First-principles data

Compound, System, Theory, Remark, Result
a-In-Ga-O (cation ratio In:Ga = 1:2), metal with a share of the trapped electrons at an O vacancy holding one H (charge -1; with two electrons trapped on metals), r²SCAN ΔSCF, not checked against measurements; a learned potential made the glass; some sites may ionize in a larger cell; most sites are probably less stable than at charge +1, "intersite spread in the chemical shift of the In 3d photoelectron binding energy (1σ, restricted to the 8 sites where that atom is In) 0.39 eV"
amorphous InGaZnO4 of low density (5.53 g/cm³), nearest metal to an H on metal at interstitial H (charge -1), LAK ΔSCF on r²SCAN geometries, not checked against measurements; a learned potential made the glass; some sites include a lasting rearrangement of the glass; most sites probably have a lower form, "intersite spread in the chemical shift of the In 3d photoelectron binding energy (1σ, restricted to the 9 sites where that atom is In) 0.22 eV; intersite spread in the chemical shift of the Zn 2p photoelectron binding energy (1σ, restricted to the 15 sites where that atom is Zn) 0.29 eV"
amorphous In-Zn oxide (In:Zn = 5:1), metal atom (of those within 4 Å) whose 1s level changes most at an O vacancy (charge +2), HSE06 ΔSCF on r²SCAN geometries, not checked against measurements; a learned potential made the glass; some sites aren't minima in HSE06; some sites include a lasting rearrangement of the glass, "intersite spread in the chemical shift of the In 3d photoelectron binding energy (1σ, restricted to the 7 sites where that atom is In) 0.26 eV"
a-In-Zn-O (cation ratio In:Zn = 2:1), metal with a share of the trapped electrons at an O vacancy holding one H (charge -1; with two electrons trapped on metals), LAK ΔSCF on r²SCAN geometries, not checked against measurements; a learned potential made the glass; most sites may ionize in a larger cell; some sites aren't minima in HSE06; most sites include a lasting rearrangement of the glass; most sites are probably less stable than at charge +1, "intersite spread in the chemical shift of the In 3d photoelectron binding energy (1σ, restricted to the 4 sites where that atom is In) 0.12 eV"